According to harmonic transition-state theory on optB88-vdW//rev-vdW-DF2, MoCl$_5$* → MoCl$_4$* + Cl* on Mo(110) already carrying 14.3 × 10¹⁴ Al adatoms/cm² (simulation cell of 1.12 nm² in the surface plane) (remark: the same calculation in rev-vdW-DF2 missed its lab check on clean surfaces' barriers; may be too fast, as any rise to the separated fragments isn't counted) has a log10 of the reactive sticking probability at 300 °C of 0.0. At the harmonic transition-state theory on RPBE//rev-vdW-DF2 level, the reaction Rh(C2H4)2(Cp)* → Rh(C2H4)2* + (Cp)* on Rh(111) precovered with 3.8 NH per nm² (simulation cell of 1.57 nm² in the surface plane) (remark: any barrier to entering the layer is left out; only an estimate, as no saddle converged; may be too fast, as any rise to the separated fragments isn't counted) shows a decadic logarithm of the reactive sticking coefficient at 300 °C in the absence of blocking by the layer of -20.6.